1. Mg-Au-Zn compound Mg4Au2Zn (R-3m, rhombohedral): r²SCAN states at the Fermi level 0.28 per eV per atom
2. TiCrSi2 (Pbam): r²SCAN states at the Fermi level 0.53 per eV per atom
3. InSb2Se (Cm): r²SCAN+rVV10 states at the Fermi level 0.24 per eV per atom
4. Zr5Ga3S (P63/mcm): r²SCAN states at the Fermi level 0.59 per eV per atom
5. Zr-Rh-Cu compound Zr6Rh5Cu (Immm, orthorhombic): r²SCAN states at the Fermi level 1.00 per eV per atom
6. lanthanum cobalt gold nitride La6CoAu2N (P21/c, monoclinic): r²SCAN states at the Fermi level 0.92 per eV per atom
7. TaMo2Se6 (C2/m): r²SCAN+rVV10 states at the Fermi level 0.15 per eV per atom
8. Sr-Mg-Ag compound SrMg2Ag2 (I4/mmm, tetragonal): r²SCAN states at the Fermi level 0.55 per eV per atom